Computed values

## hexagonal OsCl3 [P63/mcm]
r²SCAN+rVV10 results
remark: the magnetic order is undecided
largest atomic moment: 0.11 μB
magnetisation: 0.03 T
size of the spin polarisation at Fermi level: 34 %
lead of parallel spins over the best other order: 1 meV per magnetic atom

## trigonal Ni6Ga2O9 [P-31m]
HSE06 hybrid DFT results
largest atomic moment: 1.67 μB
magnetisation: 0.00 T
lead of parallel spins over the best other order: -57 meV per magnetic atom

## Co4Sc3Cr2V3O16 [P21]
r2SCAN meta-GGA results
largest atomic moment: 2.42 μB
lead of parallel spins over the best other order: -82 meV per magnetic atom

## monoclinic Co2IrP3I5F9 [C2]
r2SCAN meta-GGA results
largest atomic moment: 2.42 μB
magnetisation: 0.00 T
lead of parallel spins over the best other order: -58 meV per magnetic atom